Calculated properties

Q: What does HSE06 give for the nitrogen-vacancy–hydrogen complex near the interface of Al2O3-capped Al0.25Ga0.75N(0001) (interface 1 (Al2O3 on Ga-polar Al0.25Ga0.75N(0001)), 1.5 Å into the Al0.25Ga0.75N) (remark: one site in one model)?
A: The M_tot (spin) for charge state 0 is 0.00 Bohr magnetons, the d_min of the H atom (bond to Ga, q = 0) is 1.615 Å and the atomic charge of H in the intrinsic atomic orbital basis, charge state 0 is -0.20 e.

Q: What does HSE06 on r²SCAN geometries give for an O atom (bonded to 4 Ga at 1.85 to 2.16 Å) in amorphous-phase Ga2O3 (pristine structure from quench run 5) (remark: such values missed their lab check; a learned potential made the glass; the sign means little, as η is near 1)?
A: The ¹⁷O quadrupole coupling C_Q (eQV_zz/h) is 2.41 MHz.

Task: estimate the harmonic transition-state theory on r²SCAN+rVV10//rev-vdW-DF2 result for the reaction CH3C(C)CH* → CH3CC* + CH* on Al/Cu-terminated θ-CuAl2(101) (remark: the same calculation in rev-vdW-DF2 missed its lab check on barriers).
Answer: decadic logarithm of the forward rate coefficient in s⁻¹ at 200 °C -3.5, decadic logarithm of the forward rate coefficient in s⁻¹ at 300 °C -0.7, decadic logarithm of the forward rate coefficient in s⁻¹ at 400 °C 1.3 and log10 of the reverse rate constant in s⁻¹ at 300 °C, per site at unit coverages 6.9

Task: estimate the r²SCAN on HSE06 geometries result for the C–S complex (C(Si)–S(O)) in α-quartz SiO2 (charge +1, spin 1/2, about C1 symmetry, nucleus: O with 2 Si at 1.61 Å, 3.29 Å from the atom with the most spin).
Answer: e²qQ/h for ¹⁷O -5.03 MHz and spin density integrated over the atom's Voronoi cell 0.018 electrons